DFT results

compound & space group & system & method & remark & result \\
\hline
BaSn$_5$ & - & (11-20) film, t ≈ 8 Å, outermost Sn atoms replaced with Pb & DFT (r2SCAN) & - & computed band gap 0.00 eV \\
In$_3$AlN$_4$ & #156 & - & DFT (PBEsol) & - & cell length a 3.419 Å; unit-cell parameter c 11.17 Å \\
carbon & #166 & sheet, 3 ML & DFT (LDA) & doubtful: the cell's symmetry or starting geometry may have kept it from a lower structure & cleavage energy 0.12 J/m2 \\
(001) zirconium titanate surface & #13 & thickness t = 7.6 Å & hybrid DFT (HSE06) & - & E$_{vac}$ − E$_{CBM}$ 3.05 eV \\
(11$\bar{2}$0) RbTlSnF$_6$ surface & #156 & thickness t = 9.3 Å & DFT (PBE) & - & E$_{vac}$ − E$_{CBM}$ 2.99 eV \\
Li$_2$PtSb & #216 & $\mathrm{Si_{Sb}}$, 1 of 8 replaced & DFT (PBE) & - & substitution energy 0.03 eV \\
(010) ScAl$_3$N$_4$ surface & #8 & thickness t = 4.8 Å & DFT (PBEsol) & - & E$_{vac}$ − E$_{CBM}$ 2.90 eV \\
Ag$_3$Cu$_3$Sn$_2$ & #6 & $\mathrm{Cd_{Ag}}$ (site 1 of 3), 16.7% Cd doping & DFT (PBEsol) & - & cell length a 4.928 Å; cell parameter along the b axis 4.398 Å; unit-cell parameter c 6.087 Å; mean dopant-site bond length (CN = 12) 2.955 Å; relative change in volume per atom 2.314 % \\
(010) ZrTa$_2$C$_3$ surface & #59 & thickness t = 9.1 Å & DFT (PBE) & - & surface energy σ 1.41 J/m2 \\
Ba$_2$LaSbO$_6$ & #148 & $\mathrm{F_{O}}$, 1 of 24 replaced & DFT (PBE) & doubtful & total spin moment per cell 0.111 μB; highest spin moment of any atom 0.014 μB \\
TaIrS$_4$ & #31 & sheet, 2 ML & PBE+D3(BJ) & - & average nearest-neighbor distance 2.393 Å; separation of the outermost nuclei along the surface normal 9.115 Å; mean interlayer distance 5.783 Å \\
(010) Be$_2$CdZnTe$_3$Se surface & #8 & thickness t = 10.3 Å & DFT (PBEsol) & - & E$_{vac}$ − E$_{CBM}$ 3.58 eV \\
HfTaPtSe$_6$ & - & sheet & DFT (LDA) & doubtful & density of electronic states g(E) within roughly 0.4 eV on either side of the Fermi level 0.378 states/eV per atom \\
(110) HfNiSi surface & #216 & thickness t = 4.0 Å & DFT (PBEsol) & - & average nearest-neighbor distance 2.350 Å; extent of the slab's atomic coordinates along the surface normal 1.982 Å; smallest interatomic separation 2.312 Å \\
(110) B2 ruthenium aluminide surface & #221 & thickness t = 10.6 Å & r²SCAN+D3(BJ)+SOC & - & vacuum work function 4.77 eV \\
(001) monoclinic GaAlO$_3$ surface & - & thickness t = 22.0 Å & PBE+D3 & - & ionisation energy 6.81 eV \\